DFT results

According to r2SCAN+rVV10, a film of cubic LiF(100) on tetragonal HfSiO4(100) has an interface separation energy of 0.887 J m-2, a shortest film–substrate distance of 1.85 angstrom and an interface dipole of -2.26 eV.
According to r2SCAN+rVV10 with HSE06 band edges, cubic KBr(100)/orthorhombic Ag3PS4(100) has a VBM of KBr relative to Ag3PS4 of -1.40 eV and a CBM of KBr relative to Ag3PS4 of 1.82 eV.
According to r2SCAN+rVV10 with HSE06 band edges, orthorhombic LaInO3(100)/orthorhombic BaTiO3(010) has a VBM of LaInO3 relative to BaTiO3 of -0.0404 eV and a CBM of LaInO3 relative to BaTiO3 of 0.794 eV.
At the r2SCAN+rVV10 level, Im-3m Fe(100) on I4/mmm Ca4Bi2O(001) shows a shortest film–substrate distance of 2.73 angstrom and an interface dipole of 0.824 eV.
At the r2SCAN+rVV10 with HSE06 band edges level, hexagonal ZrNi3(10-10)/hexagonal Si3N4(10-10) (remark: this method failed a lab check: a barrier's change between two metals on one substrate) shows a barrier height ΦBn of 3.60 eV and a barrier height ΦBp of 2.19 eV.
At the HSE06 with spin-orbit coupling where it matters, over all directions level, ZnInNS (Pca21, orthorhombic) (carriers: electrons) shows an effective mass of electrons of 0.16 m_e.
According to DFT (r2SCAN), V2CoOs (P4/mmm) has a shear modulus G of 107 GPa and a Young's modulus E of 282 GPa.
At the r2SCAN+rVV10 level, P42/nmc ZrO2(001) on P21/m ZrSe3(001) shows an interface separation energy of 0.387 J m-2, a shortest film–substrate distance of 3.18 angstrom and an interface dipole of 0.849 eV.
According to DFT (PBEsol), Y3CoNi2Al3 (P-62m, hexagonal) has a shear modulus G of 35 GPa and a Young's modulus E of 93 GPa.
According to DFT (r2SCAN), yttrium oxide (Y2O3) (R-3c, rhombohedral) has a magnetic moment per atom of 0.0 μB/atom.
At the DFT (r2SCAN) level, L12 LuAl3 (Pm-3m, cubic) shows an energy released on reaction with solid magnesium of 0.00 eV per Mg atom and a mass of Mg taken up in step 1 relative to initial sample mass of 0.0 %.
At the r2SCAN+rVV10 level, an Ag(111) contact to WSi2N4 monolayer shows a rigid work of separation of 0.456 J m-2, an interlayer spacing at the contact of 3.07 angstrom, a contact work function of 4.55 eV and a change in E_vac after adding the 2D layer of -1.10 eV.